nitrogen substituting for oxygen in amorphous indium gallium zinc oxide (In:Ga:Zn = 2:1:2), O site with d(O–Ga) = 1.90 Å and d(O–Zn) = 2.05, 2.05, 2.05 Å in the defect-free cell, ε$_{F}$ at CBM, μ = ½E(N$_{2}$) and ½E(O$_{2}$) / HISS (remark: a learned potential made the glass; not checked against measurements, and a related check on crystals missed; a single hole may be bound too weakly; one site in one model) / defect formation energy, q = 0: 4.73 eV